Simulation summary

wurtzite GaN alloyed with La at 33.3% of the cation sites, (0001)-oriented film at +1% biaxial strain, single Ga₃₂La₁₆N₄₈ special quasirandom structure, monodomain; DFT (LDA) (remark: the same calculation in r2SCAN+rVV10 missed its lab check); effective thin-film piezoelectric coefficient d33,f (substrate-clamped, along the surface normal) 7.77 pm/V
Sn-alloyed polar Pca2₁ HfO₂ with Sn on 6.25% of cation sites, biaxially strained (-2%) (111) film, one Hf₃₀Sn₂O₆₄ special quasi-random supercell, monodomain state, direction 1 the long axis and direction 3 the polar axis, with P measured from fluorite; DFT (LDA) (remark: not checked against measurements); effective thin-film piezoelectric coefficient d33,f (substrate-clamped, along the surface normal) -2.21 pm/V
Ge-alloyed polar Pca2₁ ZrO₂ with Ge on 6.25% of cation sites, biaxially strained (-2%) (001) film, one Zr₃₀Ge₂O₆₄ special quasi-random supercell, monodomain state, direction 1 the long axis and direction 3 the polar axis, with P measured from fluorite; DFT (LDA) (remark: not checked against measurements); effective thin-film piezoelectric coefficient d33,f (substrate-clamped, along the surface normal) -3.57 pm/V
wurtzite GaN alloyed with Sc at 41.7% of the cation sites, (0001)-oriented film at -3% biaxial strain, single Ga₂₈Sc₂₀N₄₈ special quasirandom structure, monodomain; DFT-r2SCAN (remark: the same calculation in r2SCAN+rVV10 missed its lab check); effective thin-film piezoelectric coefficient d33,f (substrate-clamped, along the surface normal) 2.91 pm/V